{"formula": "Sc₂NiIn₈", "sg": "P4/mmm, No. 123", "xc": "r2SCAN, quasi-harmonic to first order", "r²SCAN orientation-averaged coefficient of linear thermal expansion at 300 K [×10⁻⁶ K⁻¹]": 18.0, "average Grüneisen parameter at 300 K (r2SCAN)": 2.01, "α_V B_T (300 K, r²SCAN) [MPa/K]": 3.75}
{"formula": "KLi₃PbO₄", "sg": "P1̄, No. 2", "xc": "r2SCAN, quasi-harmonic to first order", "r²SCAN orientation-averaged coefficient of linear thermal expansion at 300 K [×10⁻⁶ K⁻¹]": 17.9, "average Grüneisen parameter at 300 K (r2SCAN)": 1.27, "α_V B_T (300 K, r²SCAN) [MPa/K]": 3.34}
{"formula": "MgTi₃N₄", "sg": "Cmmm, No. 65", "xc": "r2SCAN, quasi-harmonic to first order", "r²SCAN orientation-averaged coefficient of linear thermal expansion at 300 K [×10⁻⁶ K⁻¹]": 8.0, "average linear thermal expansion coefficient from 300 to 1000 K calculated with r2SCAN [×10⁻⁶ K⁻¹]": 9.76, "average Grüneisen parameter at 300 K (r2SCAN)": 1.90, "α_V B_T (300 K, r²SCAN) [MPa/K]": 6.01}
{"formula": "Hf₃Ni₂Si₃", "sg": "Cmcm, No. 63", "xc": "r2SCAN, quasi-harmonic to first order", "r²SCAN orientation-averaged coefficient of linear thermal expansion at 300 K [×10⁻⁶ K⁻¹]": 8.0, "average linear thermal expansion coefficient from 300 to 1000 K calculated with r2SCAN [×10⁻⁶ K⁻¹]": 8.6, "average Grüneisen parameter at 300 K (r2SCAN)": 1.69, "α_V B_T (300 K, r²SCAN) [MPa/K]": 4.20}
{"formula": "Sc3AsTe2", "sg": "C2/m", "xc": "r2SCAN, quasi-harmonic to first order", "r²SCAN orientation-averaged coefficient of linear thermal expansion at 300 K [×10⁻⁶ K⁻¹]": 12.2, "average linear thermal expansion coefficient from 300 to 1000 K calculated with r2SCAN [×10⁻⁶ K⁻¹]": 12.9, "average Grüneisen parameter at 300 K (r2SCAN)": 1.546, "α_V B_T (300 K, r²SCAN) [MPa/K]": 2.58}
{"formula": "Ag₃ZnF₆", "sg": "P2₁/c, No. 14", "xc": "r2SCAN, quasi-harmonic to first order", "r²SCAN orientation-averaged coefficient of linear thermal expansion at 300 K [×10⁻⁶ K⁻¹]": 13.9, "average linear thermal expansion coefficient from 300 to 1000 K calculated with r2SCAN [×10⁻⁶ K⁻¹]": 15.1, "average Grüneisen parameter at 300 K (r2SCAN)": 1.02, "α_V B_T (300 K, r²SCAN) [MPa/K]": 2.89}
{"formula": "VCo₂Ni", "sg": "R3̄m, No. 166", "xc": "r2SCAN, quasi-harmonic to first order", "r²SCAN orientation-averaged coefficient of linear thermal expansion at 300 K [×10⁻⁶ K⁻¹]": 10.8, "average linear thermal expansion coefficient from 300 to 1000 K calculated with r2SCAN [×10⁻⁶ K⁻¹]": 11.8, "average Grüneisen parameter at 300 K (r2SCAN)": 1.86, "α_V B_T (300 K, r²SCAN) [MPa/K]": 6.49}
{"formula": "La3PbC", "sg": "Pm-3m", "xc": "r2SCAN, quasi-harmonic to first order", "r²SCAN orientation-averaged coefficient of linear thermal expansion at 300 K [×10⁻⁶ K⁻¹]": 7.4, "average linear thermal expansion coefficient from 300 to 1000 K calculated with r2SCAN [×10⁻⁶ K⁻¹]": 7.7, "average Grüneisen parameter at 300 K (r2SCAN)": 1.00, "α_V B_T (300 K, r²SCAN) [MPa/K]": 1.40}
{"formula": "ThRh₅P₂", "sg": "Immm, No. 71", "xc": "r2SCAN, quasi-harmonic to first order", "r²SCAN orientation-averaged coefficient of linear thermal expansion at 300 K [×10⁻⁶ K⁻¹]": 9.8, "average linear thermal expansion coefficient from 300 to 1000 K calculated with r2SCAN [×10⁻⁶ K⁻¹]": 10.4, "average Grüneisen parameter at 300 K (r2SCAN)": 2.49, "α_V B_T (300 K, r²SCAN) [MPa/K]": 6.14}
{"formula": "Sr₂RhC₂", "sg": "P3̄m1, No. 164", "xc": "r2SCAN, quasi-harmonic to first order", "r²SCAN orientation-averaged coefficient of linear thermal expansion at 300 K [×10⁻⁶ K⁻¹]": 10.83, "average linear thermal expansion coefficient from 300 to 1000 K calculated with r2SCAN [×10⁻⁶ K⁻¹]": 11.7, "average Grüneisen parameter at 300 K (r2SCAN)": 1.16, "α_V B_T (300 K, r²SCAN) [MPa/K]": 1.92}